Compound	Space group	Case	Functional	Remark	Result
CdSb$_2$	Pna2$_1$, no. 33	-	PET-OMAD-S (machine-learned potential)	-	energy of formation 0.05 eV per atom
SnAu$_3$CuSc	R3m, no. 160	-	r2SCAN meta-GGA	doubtful: the cell and its end members may not have kept one structure	energy of mixing from ScCu4Sn and ScAu4Sn in the F-43m structure -32.42 meV/atom
B$_3$AlAsSb$_3$	R3m, no. 160	lattice fixed to that of B$_3$AlPSb$_3$	DFT (PBEsol)	without LO-TO splitting	top optical phonon 611 cm⁻¹
Hf2CSe	P63/mmc	-	SevenNet-0 (machine-learned potential)	-	elastic constant C44 67.05 GPa; Poisson's ratio (Hill average) 0.287; longitudinal speed of sound in a polycrystal 4.610 km/s; transverse speed of sound in a polycrystal 2.518 km/s; elastic Debye temperature 332.0 K
Al$_2$ZnSeTe$_3$	P1, no. 1	-	r2SCAN meta-GGA	-	volume 29.3 Å³ per atom
MoIrGe	Imma	-	r2SCAN meta-GGA	-	density of states within about 0.2 eV of the Fermi level 0.520 states/eV per atom; Drude plasma energy (mean over directions) 4.323 eV; resistivity times mean free path, ρλ (mean over directions) 13.39 10⁻¹⁶ Ω m²
VWC$_2$	Pmm2, no. 25	-	HSE06 hybrid DFT	-	density of states within about 0.2 eV of the Fermi level 0.554 states/eV per atom; mean Fermi velocity 3.547 10⁵ m/s; shear modulus (Hill average) 206.6 GPa; Young's modulus (Hill average) 520.1 GPa; Poisson's ratio (Hill average) 0.259; longitudinal speed of sound in a polycrystal 7.559 km/s
GaCuGe	P4/nmm, no. 129	-	r2SCAN meta-GGA	-	resistivity times mean free path, ρλ (along c) 9.979 10⁻¹⁶ Ω m²